Computed values

compound & symmetry & system & functional & remark & result \\
\hline
15R-ZnS & R3m & -1% biaxial strain in the (0001) plane & Stillinger-Weber (force field) & - & energy difference ΔE with respect to the unstrained lattice 1.419 meV per atom; mean in-plane stress σ∥ (positive = tensile) -1.229 GPa \\
CaF2-type cobalt disilicide & - & (111) in-plane biaxial strain of -1.5% & r²SCAN & doubtful & energy difference ΔE with respect to the unstrained lattice 6.606 meV per atom \\
strontium zinc tungstate (Sr2ZnWO6) & P2_1/c & +1.5% (001) biaxial strain, out-of-plane dimension fixed & PBE & - & energy difference ΔE with respect to the unstrained lattice 4.644 meV per atom; mean in-plane stress σ∥ (positive = tensile) 3.901 GPa \\
GeBi4Te7 & P-3m1 & -0.5% biaxial strain in the (0001) plane & GFN1-xTB (tight binding) & - & energy difference ΔE with respect to the unstrained lattice 0.182 meV per atom; mean in-plane stress σ∥ (positive = tensile) -0.218 GPa \\
MoSSe & - & 2D sheet, in-plane uniaxial ε = +1.6%, ⊥ shortest lattice translation & Stillinger-Weber (force field) & - & energy difference ΔE with respect to the unstrained lattice 2.270 meV per atom; uniaxial stress as force per unit width (positive for tension) 1.509 N/m \\
InGaS2 & - & sheet, -1.5% biaxial strain in its plane & r²SCAN & - & energy difference ΔE with respect to the unstrained lattice 4.637 meV per atom; average in-plane stress σ2D (+ tensile, − compressive) -1.586 N/m \\
cubic cerium(IV) oxide & - & (001) in-plane biaxial strain of +1% & PBE+D3 & - & energy difference ΔE with respect to the unstrained lattice 2.948 meV per atom; mean in-plane stress σ∥ (positive = tensile) 3.707 GPa \\
YCo5 & P6/mmm & (0001) in-plane biaxial strain of +1.5% & PET-OMat-S (machine-learned potential) & - & energy difference ΔE with respect to the unstrained lattice 3.810 meV per atom; mean in-plane stress σ∥ (positive = tensile) 2.836 GPa \\
Li8ZrO6 & R-3 & under +3.6% shear between [11-20] and [1-100] & PBEsol & - & energy difference ΔE with respect to the unstrained lattice 2.266 meV per atom; τ_shear 2.279 GPa \\
BiSbTe3 & R3m & [1-100] axis strained uniaxially by +0.75% & PBE+D4 & - & energy difference ΔE with respect to the unstrained lattice 0.301 meV per atom; σ_uniaxial (tensile > 0) 0.391 GPa \\
Bi3AsO7 & P-1 & (001) in-plane biaxial strain of +1% & PBE & - & energy difference ΔE with respect to the unstrained lattice 0.932 meV per atom; mean in-plane stress σ∥ (positive = tensile) 1.296 GPa \\
IrRhAl2 & P4/mmm & +1% biaxial strain in the (001) plane & PET-OMat-S (machine-learned potential) & - & energy difference ΔE with respect to the unstrained lattice 2.716 meV per atom; mean in-plane stress σ∥ (positive = tensile) 3.253 GPa \\
MnCoNi2 & Pmmm & +1.5% (010) biaxial strain, out-of-plane dimension fixed & PET-OMat-S (machine-learned potential) & - & energy difference ΔE with respect to the unstrained lattice 5.341 meV per atom; mean in-plane stress σ∥ (positive = tensile) 4.784 GPa \\
InGa5N6 & Cm & +4.5% biaxial strain in the (001) plane, other dimensions held & GFN1-xTB (tight binding) & - & energy difference ΔE with respect to the unstrained lattice 33.85 meV per atom; mean in-plane stress σ∥ (positive = tensile) 8.017 GPa \\
In6PAs5 & P3m1 & (0001) in-plane biaxial strain of +1.2% & r²SCAN+D3(BJ)-ATM & - & energy difference ΔE with respect to the unstrained lattice 3.101 meV per atom; mean in-plane stress σ∥ (positive = tensile) 1.460 GPa \\
CoNiSi2 & Pmn21 & +3.38% shear strain between [001] and [010] & SevenNet-l3i5 (machine-learned potential) & doubtful: it relaxed to a cell whose proportions differ from the given one's by over 8% & energy difference ΔE with respect to the unstrained lattice 2.687 meV per atom; τ_shear 2.209 GPa \\
chalcopyrite magnesium silicon nitride & I-42d & [110] axis strained uniaxially by +3% & PBEsol & - & energy difference ΔE with respect to the unstrained lattice 5.026 meV per atom; σ_uniaxial (tensile > 0) 5.080 GPa \\
Mn4Al11 & P-1 & +3.6% (100) biaxial strain, out-of-plane dimension fixed & PET-OMat-S (machine-learned potential) & - & energy difference ΔE with respect to the unstrained lattice 29.47 meV per atom; mean in-plane stress σ∥ (positive = tensile) 8.471 GPa \\
ordered WS0.25Se1.75 & P3m1 & (0001) in-plane biaxial strain of -2% & PBE+D3(BJ) & - & energy difference ΔE with respect to the unstrained lattice 13.17 meV per atom; mean in-plane stress σ∥ (positive = tensile) -5.351 GPa \\
Al3P2As & Imm2 & [001] axis strained uniaxially by +2% & PBEsol & - & energy difference ΔE with respect to the unstrained lattice 2.103 meV per atom; σ_uniaxial (tensile > 0) 1.647 GPa \\
ordered Zr0.5Ti0.5O2 & Cmmm & under +4.5% shear between [100] and [010] & PBEsol & - & energy difference ΔE with respect to the unstrained lattice 2.990 meV per atom; τ_shear 1.866 GPa \\
tetragonal lead titanium oxide & - & +3% (001) biaxial strain, out-of-plane dimension fixed & PET-OMat-S (machine-learned potential) & doubtful: it relaxed to a cell whose proportions differ from the given one's by over 8% & energy difference ΔE with respect to the unstrained lattice 18.41 meV per atom; mean in-plane stress σ∥ (positive = tensile) 6.400 GPa \\
ordered Cd0.5Zn0.5S0.75Se0.25 & P3m1 & [0001] axis strained uniaxially by +0.5% & Stillinger-Weber (force field) & - & energy difference ΔE with respect to the unstrained lattice 0.195 meV per atom; σ_uniaxial (tensile > 0) 0.558 GPa \\
3R-copper indium oxide & - & (11-20) in-plane biaxial strain of -1.6% & PBEsol & - & energy difference ΔE with respect to the unstrained lattice 6.290 meV per atom; mean in-plane stress σ∥ (positive = tensile) -4.384 GPa \\